compound & space group & theory & result & measured \\
\hline
orthorhombic PuSBr & Pmmn & r2SCAN+rVV10 & ρ_calc 6.56 g/cc; energy relative to competing phases 51 meV per atom; cohesive energy 4.76 eV per atom & - \\
monoclinic KAgCuO₄ & C2/m & DFT-r2SCAN & ρ_calc 4.05 g/cc; energy relative to competing phases 185 meV per atom; cohesive energy 3.24 eV per atom; density of states at the Fermi level 0.38 per eV per atom & - \\
orthorhombic ScIn₂ & Cmmm & DFT-r2SCAN & ρ_calc 6.73 g/cc; energy relative to competing phases -19 meV per atom; cohesive energy 3.41 eV per atom; density of states at the Fermi level 0.45 per eV per atom & - \\
orthorhombic LaMnO₃ & - & DFT-PBE & ρ_calc 6.55 g/cc; energy relative to competing phases -34 meV per atom; cohesive energy 6.12 eV per atom; density of states at the Fermi level 0.11 per eV per atom & density 6600 kg/m³ (298 K, from lattice constants), cohesive energy 6.084 eV per atom (perovskite) \\
hexagonal LaAuTe & P6̄2m & DFT-PBE & ρ_calc 8.77 g/cc; energy relative to competing phases 44 meV per atom; cohesive energy 4.39 eV per atom & - \\
cubic VO & Pm3̄m & DFT-r2SCAN & ρ_calc 5.62 g/cc; cohesive energy 5.95 eV per atom; density of states at the Fermi level 0.49 per eV per atom & VO (Fm-3m): cohesive energy 1195 kJ/mol (heats of formation); VO (cubic, defect NaCl type, Fm-3m): density 5.76 g/cm³ \\
Cs3Mo2Br3Cl6 & R3m & r2SCAN+U+rVV10 & ρ_calc 4.04 g/cc; energy relative to competing phases 15 meV per atom & - \\
FeAlBr6 & R3 & r2SCAN+rVV10 & ρ_calc 4.32 g/cc; energy relative to competing phases -1 meV per atom; cohesive energy 3.16 eV per atom & - \\
hexagonal IrSeBr & P6₃mc & r2SCAN+rVV10 & ρ_calc 8.53 g/cc; energy relative to competing phases 45 meV per atom; cohesive energy 4.26 eV per atom & - \\
tetragonal LaMnSi₃ & I4mm & DFT-r2SCAN & ρ_calc 5.10 g/cc; cohesive energy 4.64 eV per atom; density of states at the Fermi level 0.581 per eV per atom & - \\
orthorhombic Ba₄CaZr₃O₁₁ & Amm2 & DFT-r2SCAN & ρ_calc 5.52 g/cc; energy relative to competing phases 108 meV per atom; cohesive energy 6.45 eV per atom & - \\
rhombohedral AlGeTe & R3̄m & r2SCAN+rVV10 & ρ_calc 4.47 g/cc; cohesive energy 3.77 eV per atom & - \\
rhombohedral MnTi₂GeO₆ & R3 & r2SCAN+U & ρ_calc 4.53 g/cc; energy relative to competing phases 142 meV per atom & - \\
rhombohedral Sc₂Fe₃Co & R3̄m & DFT-r2SCAN & ρ_calc 6.05 g/cc; energy relative to competing phases -19 meV per atom; cohesive energy 4.71 eV per atom; density of states at the Fermi level 0.32 per eV per atom & - \\
Li2CoOSe & Pmc21 & DFT-r2SCAN & ρ_calc 4.52 g/cc; cohesive energy 3.96 eV per atom & - \\
orthorhombic K₂Ti₄F₁₃ & Fmmm & r2SCAN+U & ρ_calc 3.26 g/cc; energy relative to competing phases 56 meV per atom; density of states at the Fermi level 0.14 per eV per atom & - \\
orthorhombic HoScO₂Br₂ & Pmma & r2SCAN+rVV10 & ρ_calc 5.86 g/cc & - \\
monoclinic KCr₃O₈ & C2/m & DFT-r2SCAN & ρ_calc 3.03 g/cc; energy relative to competing phases -37 meV per atom; cohesive energy 4.90 eV per atom & - \\
cubic Rb₂OsSbO₆ & Fm3̄m & DFT-r2SCAN & ρ_calc 7.55 g/cc; cohesive energy 4.31 eV per atom; density of states at the Fermi level 0.054 per eV per atom & - \\
cubic Ba₄Fe₃PtO₁₂ & Im3̄ & DFT-PBE & ρ_calc 7.16 g/cc; cohesive energy 5.05 eV per atom; density of states at the Fermi level 0.12 per eV per atom & - \\
Ca4PtAu2Cd & P4/mmm & DFT-r2SCAN & ρ_calc 7.59 g/cc; energy relative to competing phases 63 meV per atom; cohesive energy 3.46 eV per atom; density of states at the Fermi level 0.64 per eV per atom & - \\
orthorhombic Cu₃SnS₄ & - & DFT-PBE & ρ_calc 4.60 g/cc; energy relative to competing phases -8 meV per atom; cohesive energy 3.58 eV per atom; density of states at the Fermi level 0.46 per eV per atom & Cu3SnS4 (kuramite, I-42m): density 4.56 g/cm³ (calculated from cell, X-ray) \\
tetragonal Nb₅Si₃ & I4/mcm & DFT-PBE & ρ_calc 7.07 g/cc; energy relative to competing phases 34 meV per atom; cohesive energy 6.73 eV per atom; density of states at the Fermi level 0.50 per eV per atom & density 7.16 g/cm³ \\
rhombohedral NaMg₂Cd₂P₃ & R3̄m & DFT-PBEsol & ρ_calc 3.73 g/cc & - \\
cubic KBaFeRhO₆ & F4̄3m & r2SCAN+U & ρ_calc 5.74 g/cc & - \\
tetragonal CsO & I4/mmm & r2SCAN+U & ρ_calc 4.35 g/cc & CsO (Immm): density 4.74 g/cm³ (powder, X-ray density) \\
tetragonal TcCl₄ & I4/mmm & r2SCAN+rVV10 & ρ_calc 3.39 g/cc; cohesive energy 3.17 eV per atom; density of states at the Fermi level 0.40 per eV per atom & TcCl4 (Pbca): density 3.3 g/cm³ \\
rhombohedral K₂UTcO₆ & R3̄m & DFT-r2SCAN & ρ_calc 5.52 g/cc; energy relative to competing phases 107 meV per atom; cohesive energy 5.46 eV per atom & - \\
orthorhombic NaSi₂N₃ & Cmc2₁ & r2SCAN+rVV10 & ρ_calc 3.20 g/cc; energy relative to competing phases -137 meV per atom; cohesive energy 5.47 eV per atom & - \\
orthorhombic Cm₃NiPd₂ & Cmcm & DFT-r2SCAN & ρ_calc 12.60 g/cc; energy relative to competing phases 6 meV per atom; cohesive energy 4.67 eV per atom; density of states at the Fermi level 0.59 per eV per atom & - \\
tetragonal AgCuF₃ & I4/mcm & DFT-r2SCAN & ρ_calc 6.27 g/cc; cohesive energy 3.43 eV per atom; density of states at the Fermi level 0.213 per eV per atom & - \\
orthorhombic LaBiO₂Te & Cmcm & r2SCAN+D4 & ρ_calc 7.98 g/cc; energy relative to competing phases 30 meV per atom & - \\